DFT results

O₆SiSrTe (P6̄c2), on the lattice of BaSiTeO6 by r²SCAN (remark: without LO-TO splitting) => top optical phonon 795 cm⁻¹